Simulation summary

tetragonal CsO2 [I4/mmm], (001) surface, 17.9 Å film
functional: r2SCAN meta-GGA
surface energy: 0.1 J m⁻²

Mg5Sc3 [Cmmm], Lu_Sc center (14-fold site), substituted fraction x = 1/12
functional: r2SCAN meta-GGA
density of electronic states g(E) within roughly 0.4 eV on either side of the Fermi level: 0.786 states/eV per atom

Cs3I5Rb2, (100) slab, approx. thickness: 8 Å, orientation: {211} (parent cubic basis), substitution: K for outermost Cs
functional: DFT (PBEsol)
mean NN distance: 3.370 Å
thickness between the outermost atoms: 5.459 Å
substituent–host nearest-neighbor distance in the film: 3.264 Å

Mo5TaW2 [P42/mmc]
functional: LAK
density of electronic states g(E) within roughly 0.4 eV on either side of the Fermi level: 0.429 states/eV per atom

fergusonite GdNbO4(010) slab, 11.0 Å slab
functional: DFT (PBEsol)
magnetization M: 1.2 μB per atom

Au3Ni16PdV4 [P-43m]
functional: DFT (PBEsol)
ΔE_f: -0.1 eV per atom

B2MnO6Ti [R-3], Al_B center, doped with 25% aluminum
functional: AK13
total magnetic moment per cell: 10 μB
largest local magnetic moment (spin contribution): 4.667 μB

W3Ge [Pm-3n], neutral Ge-on-W antisite, 32-atom cell
functional: r2SCAN meta-GGA
density of electronic states g(E) within roughly 0.4 eV on either side of the Fermi level: 0.452 states/eV per atom

La3Mg4Sc [P4/mmm], Li_Mg center (9-fold site), doped with 25% lithium
functional: r2SCAN meta-GGA
density of electronic states g(E) within roughly 0.4 eV on either side of the Fermi level: 1.049 states/eV per atom

MgZnO2 [P-4m2], (100) surface, 11.3 Å film
functional: PBEsol+D3(BJ)
remark: doubtful: it includes the strain energy of another functional's geometry
surface energy: 1.5 J m⁻²

Al2InN4Sc [P3m1]
functional: r2SCAN meta-GGA
unit-cell edge length a: 3.310 Å
unit cell dimension c: 10.69 Å

Ti6PdIn [Pm-3], Pt substituting for Pd, 1 in 4
functional: HSE06 hybrid DFT
density of electronic states g(E) within roughly 0.4 eV on either side of the Fermi level: 0.692 states/eV per atom